1. O-doped InAlP2 (P4̅m2), 1.56% O_P, 3.4×10²⁰ cm⁻³, ordered alloy, periodic array of neutral dopants, at the undoped r2SCAN lattice, no spin-orbit coupling: r2SCAN (remark: not checked against measurements) O contribution to the conduction band minimum 0.3 %, conduction band edge spin splitting (minority minus majority) 0.005 eV
2. InAlP2 (P-4m2) with 6.25% of the P sites occupied by O (1.4×10²¹ cm⁻³), ordered alloy, periodic array of neutral dopants, at the undoped r2SCAN lattice, no spin-orbit coupling: TASK on r2SCAN geometries (remark: not checked against measurements) O contribution to the conduction band minimum 0.7 %, conduction band edge spin splitting (minority minus majority) 0.059 eV